Formula; Space group; System; Method; Result
MgSc2SiO6; R-3, no. 148; -; RS-DDH; theoretical smallest direct gap 7.415 eV
Ga3AlNAs3; Pmm2, no. 25; -; HSE06 hybrid DFT; volume 19.2 Å³ per atom
Ti2PdIn; P4/mmm, no. 123; -; GGA-PBEsol; bulk modulus 138 GPa
ScLuTe3; Cmc21, no. 36; -; HSE06+D3(BJ); mean electron mass 0.54 electron masses
Pd5Ag; P4/mmm; -; GGA-PBEsol; volume 14.9 Å³ per atom
ZnSiN2; R3m, no. 160; pressure: 6 GPa; PET-OMat-S (machine-learned potential); volume 10.4 Å³ per atom
Sc2O2S; P-3m1, no. 164; uniaxial strain ε = -4.5% along [0001]; PET-OMat-S+D3(BJ) (machine-learned potential); "mean lattice thermal conductivity at 300 K 17.47 W/(m K); lattice thermal conductivity across the c axis at 300 K 18.33 W/(m K); lattice thermal conductivity along the c axis at 300 K 15.73 W/(m K); mean lattice thermal conductivity at 300 K with a single isotope of each element 17.60 W/(m K)"
H2As2ZrO6; P-3m1, no. 164; -; r2SCAN meta-GGA; mean electron mass 0.73 electron masses